Calculated properties

RPBE ΔSCF on r2SCAN+rVV10 geometries predicts that a surface Ru atom (bonded to 6 Al and 4 Ru, and to Ti of the adsorbate; 0.2 Å below the adsorbate-free surface's top heavy atom) beside intact adsorbed TiCl4 on bare (110) face of RuAl (θ = 1.00 nm⁻²) (remark: its lab check passed, but had no case like this; partly dissociated, with a bond stretched by over 18%; its calibration, in a metal, may not carry over; at best metastable, as a reacted form is lower) has a Ru 3d5/2 binding energy (referenced to the Fermi level, calibrated to one measured line) of 279.15 eV.

PBEsol ΔSCF on r2SCAN+rVV10 geometries predicts that a surface Ru atom (bonded to 9 Ru, and to Si of the adsorbate; 1.2 Å below the adsorbate-free surface's top heavy atom) beside reacted SiCl4 (split into Cl2Si (on O and Ru) and 2 × Cl (on Ru)) on Ru(0001) with a quarter monolayer of atomic oxygen adsorbed at hcp hollows in a (2×2) arrangement (θ = 0.99 nm⁻²) (remark: its lab check passed, but had no case like this; other products may be lower) has a Ru 3d5/2 binding energy (referenced to the Fermi level, calibrated to one measured line) of 279.69 eV and a ruthenium 3d5/2 core-electron binding energy shift (ΔCEBE) from the same level in the substrate of -0.31 eV.